Q: What does r²SCAN give for Hf6SnGeN2 (space group Amm2) (superlattice with 1/1 periodicity)?
A: The mean separation ⟨d⟩ between tin and its 8 closest neighbors is 2.906 Å.